DFT results

monoclinic ZrO2 [P21/c], C on O's site next to Ti on Zr's site, charge +1, spin 1/2, on the O site with 3 Zr at a mean 2.09 Å, about C1 symmetry, nucleus: Ti with 1 C at 1.97 Å and 6 O at 1.98 to 2.28 Å, part of the defect, 1.97 Å from the atom with the most spin / HSE06 (remark: transition-metal guests' couplings missed their lab check; this charge is never the stable one; much of the isotropic part may be the PAW potential's error; the orbital term is left out, and may be large) / isotropic hyperfine parameter a for ⁴⁷Ti 2.27 MHz